rhabdophane-type LaPO4: calculated and measured properties

Lattice constant c
- calculated, DFT (r2SCAN): 6.463 Å
- calculated, hybrid DFT (HSE06): 6.452 Å
- calculated, DFT (PBEsol): 6.421 Å
- lab: 6.48 Å (hexagonal)

Lattice constant a
- calculated, DFT (PBEsol): 7.201 Å
- calculated, hybrid DFT (HSE06): 7.229 Å
- calculated, DFT (r2SCAN): 7.239 Å
- lab: 7.1 Å (hexagonal)